Q: What does HSE06-D3(BJ)//r²SCAN+rVV10 give for the reaction Sn-O-H* + SiH(NMe2)3 → Sn-O-SiH(NMe2)2* + HNMe2 (next cycle's ligand exchange; following O-H* + SnCl4 → O-SnCl3* + HCl and then O-SnCl3* + H2O → O-SnCl2(OH)* + HCl and then O-SnCl2(OH)* + H2O → O-SnCl(OH)2* + HCl and then O-SnCl(OH)2* + H2O → O-Sn(OH)3* + HCl; the grafted Sn is bonded to one O and one OH of the surface) on α-cristobalite SiO2(101) with a single-silanol density of 4.9 nm⁻² (calculated in a cell of 1.63 square nanometers) (remark: the starting surface has a lower form)?
A: The calculated E_LUMO − E_HOMO of the thin slab before the step (surface states counted) is 6.18 eV, the top of the slab's occupied states referenced to vacuum before the step is -8.82 eV, the energy of the slab's lowest unoccupied state relative to the vacuum level before reaction is -2.64 eV, the calculated band gap of the thin slab at the transition state (surface states included) is 3.95 eV, the calculated thin-slab band gap including surface states after the reaction and removal of any gaseous product is 4.94 eV and the E_HOMO (slab, vs. vacuum, after reaction, any gas product removed) is -6.24 eV.